First-principles data

Sn substituting for Ni at the Σ3 (112)[1-10] symmetric tilt grain boundary in CsCl-type NiAl (substituting for Ni 1.3 Å from the boundary plane, one solute atom per 0.80 nm²) was studied in DFT (r2SCAN) (remark: not checked against measurements), where its segregation energy relative to a substitutional site in bulk NiAl (negative = favorable segregation) equals -0.76 eV.